First-principles data

SiH2I on I-precovered (5.7 nm⁻²) Ni-terminated δ-Ni2Si(100), b<a<c, slab area 1.05 × 10⁻¹⁴ cm² per cell by rev-vdW-DF2 (remark: an adsorbed state may be short-lived) → shortest Si–Ni bond length between adsorbate and surface 2.23 Å, shortest I–Ni bond length between adsorbate and surface 2.64 Å, d_max(Si-H) within the adsorbate 1.50 Å, length of the Si–I bond in the adsorbed state 2.79 Å